compound; method; remark; result
Σ29 (423)[11-2] symmetric tilt grain boundary in fcc Ir; r²SCAN; this method missed its lab check; "E_GB 1.584 J/m²; V_xs/A 0.31 Å"
Σ21 (541)[-111] symmetric tilt grain boundary in bcc W; PBEsol; the same calculation in r2SCAN missed its lab check; E_GB 2.461 J/m²
asymmetric 43.2° grain boundary (5 -8 4)/(-10 -2 1) (Σ35) in L12 Al3Sc; PBEsol; not checked against measurements; E_GB 1.12 J/m²
the Σ13 (510)[001] symmetric tilt grain boundary in fcc Cu; r²SCAN; this method missed its lab check; "E_GB 0.942 J/m²; V_xs/A 0.22 Å"